Within PBEsol, MgZnO2 (P3m1) is found to have a ΔEf of -2.10 eV per atom.
Ni4GeSi3 (P21, monoclinic) was studied in PBE (remark: doubtful: it includes the strain energy of another functional's geometry), where its ΔEf equals -0.43 eV per atom.
Within MACE-MPA-0 (machine-learned potential), strontium stannate (P63/mmc, hexagonal) is found to have a ΔEf of -2.08 eV per atom.
Within SevenNet-l3i5 (machine-learned potential), AuGaO2 (P4mm, tetragonal) (remark: doubtful: it includes the strain energy of another functional's geometry) is found to have a ΔEf of -0.36 eV per atom.
InB5P2Sb4 (P3m1, trigonal) was studied in r2SCAN, where its ΔEf equals 0.22 eV per atom.
Ge2SSe (P4/mmm, tetragonal) was studied in PBEsol, where its ΔEf equals -0.24 eV per atom.
AlB3N2As2 (Cm, monoclinic) was studied in PBEsol, where its ΔEf equals -0.23 eV per atom.
trigonal magnesium antimonide was studied in SevenNet-0 (machine-learned potential), where its ΔEf equals -0.33 eV per atom. In experiments on it, the formation enthalpy is -68.1 kcal/mol.
Within PBE, tetragonal hafnium oxide is found to have a ΔEf of -3.58 eV per atom. In experiments on HfO2 (phase not stated), the formation enthalpy is -271 kcal/mol (298 K).
Hf2Mo2CN3 (P-6m2, hexagonal) was studied in LAK (remark: doubtful: it includes the strain energy of another functional's geometry), where its ΔEf equals -0.73 eV per atom.
VWS4 (P-6m2, hexagonal) was studied in PBE (remark: doubtful: it includes the strain energy of another functional's geometry), where its ΔEf equals -0.89 eV per atom.
Within LDA, WVS2Se2 (P-6m2, hexagonal) (remark: doubtful: it includes the strain energy of another functional's geometry) is found to have a ΔEf of -0.87 eV per atom.